Computed values

Formula, Symmetry, Case, Functional, Remark, Result
GaBiIn2O6, R3, -, rSCAN, doubtful: it includes the strain energy of another functional's geometry, formation energy -1.73 eV atom⁻¹
Zr3HfN4 (100) surface, Imm2, thickness t = 7.9 Å, PBEsol, -, calculated Eg 0.00 eV